First-principles data

Within r²SCAN, Hf3RhIr2Al3 (P-62m) is found to have a principal EFG component V_zz at the Al site of 0.98 ×10²¹ V/m², a η of the EFG at Al of 0.25, an abs(C_Q) for Al of 3.48 MHz and a frequency of the uppermost Al NQR line of 1.03 MHz.
MgWO4 (Pbcn) was studied in r²SCAN, where its principal EFG component V_zz at the Mg site equals -1.38 ×10²¹ V/m², its η of the EFG at Mg equals 0.64, its abs(C_Q) for Mg equals 6.63 MHz, its frequency of the uppermost Mg NQR line equals 1.86 MHz, its principal EFG component V_zz at the W site equals -53.0 ×10²¹ V/m² and its η of the EFG at W equals 0.32.
NaGa(SeO4)2 (C2/m) was studied in r²SCAN, where its principal EFG component V_zz at the Na site equals -0.94 ×10²¹ V/m², its η of the EFG at Na equals 0.67, its abs(C_Q) for Na equals 2.36 MHz, its frequency of the uppermost Na NQR line equals 1.26 MHz, its principal EFG component V_zz at the Ga site equals -2.65 ×10²¹ V/m² and its η of the EFG at Ga equals 0.50.
Within r²SCAN, CrFeIr6 (P-6m2) is found to have a principal EFG component V_zz at the Fe site of 1.19 ×10²¹ V/m² and a η of the EFG at Fe of 0.56.
LiTl2ScBr6 (P2_1/c) was studied in r2SCAN+rVV10, where its principal EFG component V_zz at the Li site equals -0.008 ×10²¹ V/m², its η of the EFG at Li equals 0.72, its abs(C_Q) for Li equals 0.0080 MHz, its frequency of the uppermost Li NQR line equals 0.0043 MHz, its principal EFG component V_zz at the Tl site equals -3.65 ×10²¹ V/m² and its η of the EFG at Tl equals 0.95.
Within r²SCAN, SrLaRh5As2 (P4/mmm) is found to have a principal EFG component V_zz at the Sr site of -7.29 ×10²¹ V/m², a η of the EFG at Sr of 0.00, an abs(C_Q) for Sr of 53.8 MHz, a frequency of the uppermost Sr NQR line of 8.96 MHz, a principal EFG component V_zz at the La site of -5.41 ×10²¹ V/m² and a η of the EFG at La of 0.00.
AgTeO4 (Pca2_1) was studied in r²SCAN, where its principal EFG component V_zz at the Ag site equals -8.09 ×10²¹ V/m², its η of the EFG at Ag equals 0.78, its principal EFG component V_zz at the Te site equals -17.6 ×10²¹ V/m² and its η of the EFG at Te equals 0.21.
Within r2SCAN+rVV10, La3MgN (Cmmm) is found to have a principal EFG component V_zz at the Mg site of 0.68 ×10²¹ V/m², a η of the EFG at Mg of 0.24, an abs(C_Q) for Mg of 3.25 MHz, a frequency of the uppermost Mg NQR line of 0.965 MHz, a principal EFG component V_zz at the N site of 0.16 ×10²¹ V/m² and a η of the EFG at N of 0.32.
Within r²SCAN, CaY2Ni9 (R3m) is found to have a principal EFG component V_zz at the Ca site of -0.09 ×10²¹ V/m², a η of the EFG at Ca of 0.00, an abs(C_Q) for Ca of 0.090 MHz and a frequency of the uppermost Ca NQR line of 0.019 MHz.
Tb2Ru2O7 (Fd-3m) was studied in r²SCAN, where its principal EFG component V_zz at the Ru site equals -15.9 ×10²¹ V/m², its η of the EFG at Ru equals 0.04, its abs(C_Q) for Ru equals 177 MHz and its frequency of the uppermost Ru NQR line equals 53.0 MHz.
Within r²SCAN, SrRh2SiAs (I4mm) is found to have a principal EFG component V_zz at the Si site of 3.90 ×10²¹ V/m², a η of the EFG at Si of 0.00, a principal EFG component V_zz at the As site of 5.87 ×10²¹ V/m², a η of the EFG at As of 0.00, an abs(C_Q) for As of 44.1 MHz and a frequency of the uppermost As NQR line of 22.1 MHz.
Within r²SCAN, Ti5Sn2Sb (Pbam) is found to have a principal EFG component V_zz at the Sn site of 6.27 ×10²¹ V/m², a η of the EFG at Sn of 0.03, a principal EFG component V_zz at the Sb site of -16.3 ×10²¹ V/m², a η of the EFG at Sb of 0.58, an abs(C_Q) for Sb of 214 MHz and a frequency of the uppermost Sb NQR line of 60.8 MHz.
CsMnTe2 (C2/m) was studied in r2SCAN+rVV10, where its principal EFG component V_zz at the Cs site equals 8.11 ×10²¹ V/m², its η of the EFG at Cs equals 0.16, its abs(C_Q) for Cs equals 0.673 MHz, its frequency of the uppermost Cs NQR line equals 0.144 MHz, its principal EFG component V_zz at the Mn site equals 1.12 ×10²¹ V/m² and its η of the EFG at Mn equals 0.46.
Within r2SCAN+U, orthorhombic NdFeO3 is found to have a principal EFG component V_zz at the Fe site of 0.92 ×10²¹ V/m² and a η of the EFG at Fe of 0.64.
RaCaMgP2 (Cmc2_1) was studied in r2SCAN+rVV10, where its principal EFG component V_zz at the Mg site equals 0.94 ×10²¹ V/m², its η of the EFG at Mg equals 1, its abs(C_Q) for Mg equals 4.53 MHz and its frequency of the uppermost Mg NQR line equals 1.20 MHz.
Li2CoI4 (I-42m) was studied in r2SCAN+U+rVV10, where its principal EFG component V_zz at the Li site equals 0.00 ×10²¹ V/m², its principal EFG component V_zz at the Co site equals 0.77 ×10²¹ V/m², its η of the EFG at Co equals 0.00, its abs(C_Q) for Co equals 7.77 MHz, its frequency of the uppermost Co NQR line equals 1.67 MHz and its principal EFG component V_zz at the I site equals 24.8 ×10²¹ V/m².
Within r²SCAN, LiBaNb2O6F (I-4m2) is found to have a principal EFG component V_zz at the F site of 2.59 ×10²¹ V/m² and a η of the EFG at F of 0.00.
Within r2SCAN+rVV10, C2H8I6N4S2 (C2/c) is found to have a principal EFG component V_zz at the C site of 2.89 ×10²¹ V/m², a η of the EFG at C of 0.17, a principal EFG component V_zz at the S site of -20.4 ×10²¹ V/m², a η of the EFG at S of 0.77, an abs(C_Q) for S of 34.3 MHz and a frequency of the uppermost S NQR line of 18.7 MHz.
Within r2SCAN+rVV10, SnAs4Te7 (P-3m1) is found to have a principal EFG component V_zz at the Sn site of 0.30 ×10²¹ V/m² and a η of the EFG at Sn of 0.00.
Within r²SCAN, MgPd3Al2 (P4/mmm) is found to have a principal EFG component V_zz at the Mg site of -0.46 ×10²¹ V/m², a η of the EFG at Mg of 0.00, an abs(C_Q) for Mg of 2.23 MHz, a frequency of the uppermost Mg NQR line of 0.668 MHz and a principal EFG component V_zz at the Al site of -0.01 ×10²¹ V/m².
Within r²SCAN, zeolite Li-A(BW) (LiAlSiO4·H2O) is found to have a principal EFG component V_zz at the Li site of 0.038 ×10²¹ V/m², a η of the EFG at Li of 0.24, an abs(C_Q) for Li of 0.037 MHz, a frequency of the uppermost Li NQR line of 0.019 MHz, a principal EFG component V_zz at the Al site of -0.72 ×10²¹ V/m² and a η of the EFG at Al of 0.38.
Within r2SCAN+rVV10, FrPaTe3 (Pm-3m) is found to have a principal EFG component V_zz at the Fr site of 0.00 ×10²¹ V/m², a principal EFG component V_zz at the Pa site of 0.00 ×10²¹ V/m², a principal EFG component V_zz at the Te site of -3.59 ×10²¹ V/m² and a η of the EFG at Te of 0.00.
Within r²SCAN, KYTiO4 (Pbcm) is found to have a principal EFG component V_zz at the K site of 1.37 ×10²¹ V/m², a η of the EFG at K of 0.10, an abs(C_Q) for K of 1.99 MHz, a frequency of the uppermost K NQR line of 0.997 MHz, a principal EFG component V_zz at the Y site of 9.67 ×10²¹ V/m² and a η of the EFG at Y of 0.56.
CaNi2Sn2 (C2/m) was studied in r²SCAN, where its principal EFG component V_zz at the Ca site equals -3.23 ×10²¹ V/m², its η of the EFG at Ca equals 0.70, its abs(C_Q) for Ca equals 3.19 MHz, its frequency of the uppermost Ca NQR line equals 0.647 MHz, its principal EFG component V_zz at the Ni site equals -2.04 ×10²¹ V/m² and its η of the EFG at Ni equals 0.46.
Within r2SCAN+U, Li5VCl8 (Cmmm) is found to have a principal EFG component V_zz at the V site of -9.14 ×10²¹ V/m², a η of the EFG at V of 0.00, an abs(C_Q) for V of 11.5 MHz and a frequency of the uppermost V NQR line of 2.46 MHz.
Ba2TaWO6 (Fm-3m) was studied in r2SCAN+U, where its principal EFG component V_zz at the Ba site equals -0.017 ×10²¹ V/m², its η of the EFG at Ba equals 0.00, its abs(C_Q) for Ba equals 0.097 MHz, its frequency of the uppermost Ba NQR line equals 0.048 MHz, its principal EFG component V_zz at the Ta site equals -0.20 ×10²¹ V/m² and its η of the EFG at Ta equals 0.00.
Within r²SCAN, ordered Ga0.25Al0.75 (I4/mmm) is found to have a principal EFG component V_zz at the Ga site of 0.98 ×10²¹ V/m², a η of the EFG at Ga of 0.00, an abs(C_Q) for Ga of 4.04 MHz and a frequency of the uppermost Ga NQR line of 2.02 MHz.
SrCuSn2 (Cmcm) was studied in r²SCAN, where its principal EFG component V_zz at the Sr site equals -1.88 ×10²¹ V/m², its η of the EFG at Sr equals 0.79, its abs(C_Q) for Sr equals 13.8 MHz, its frequency of the uppermost Sr NQR line equals 2.19 MHz, its principal EFG component V_zz at the Cu site equals -1.40 ×10²¹ V/m² and its η of the EFG at Cu equals 0.02.
Within r²SCAN, Zr4NbN4 (I4/m) is found to have a principal EFG component V_zz at the Zr site of 1.92 ×10²¹ V/m², a η of the EFG at Zr of 0.96, an abs(C_Q) for Zr of 8.17 MHz, a frequency of the uppermost Zr NQR line of 2.18 MHz, a principal EFG component V_zz at the Nb site of -0.65 ×10²¹ V/m² and a η of the EFG at Nb of 0.00.
Na3SbTe3 (P213) was studied in r2SCAN+rVV10, where its principal EFG component V_zz at the Sb site equals -14.1 ×10²¹ V/m², its η of the EFG at Sb equals 0.00, its abs(C_Q) for Sb equals 185 MHz, its frequency of the uppermost Sb NQR line equals 55.6 MHz, its principal EFG component V_zz at the Te site equals 50.6 ×10²¹ V/m² and its η of the EFG at Te equals 0.13.
Within r²SCAN, Mg3Rh3Zn2B (P-62m) is found to have a principal EFG component V_zz at the Zn site of 9.36 ×10²¹ V/m², a η of the EFG at Zn of 0.00, an abs(C_Q) for Zn of 27.6 MHz, a frequency of the uppermost Zn NQR line of 8.29 MHz, a principal EFG component V_zz at the B site of -0.14 ×10²¹ V/m² and a η of the EFG at B of 0.00.
Within r²SCAN, PdRhO4 (P2_1/c) is found to have a principal EFG component V_zz at the Rh site of -8.19 ×10²¹ V/m² and a η of the EFG at Rh of 0.38.